| crystal | symmetry | system | method | remark | formation energy [eV] |
|---|---|---|---|---|---|
| tetragonal intermetallic Au5Ag | No. 123 | neutral V_Au (site 3 of 3), 24-atom cell, Ag-rich | r²SCAN+SOC | doubtful: it includes the strain energy of another functional's geometry | 0.7 |